cubic LaLiRb2Br6 (space group No. 225) / r²SCAN+rVV10 / calculated E_g^dir 4.46 eV
orthorhombic lithium iron(III) oxide (LiFeO2) (space group No. 26), transition: Néel / r²SCAN+U fit to orders / mean-field Néel temperature T_N from energy mapping 1005 K / Weiss temperature θ from a fit to spin-configuration energies -1043 K / spin-wave bandwidth (total-energy mapping method) 104 meV / spin-wave velocity (total-energy mapping) 36.6 km s⁻¹